First-principles data

crystal  symmetry  system  method  migration barrier [eV]
hexagonal EuIn2P2  P6_3/mmc, No. 194  In_i diffusion, path: the easiest  r2SCAN+rVV10 on a learned potential's paths  0.34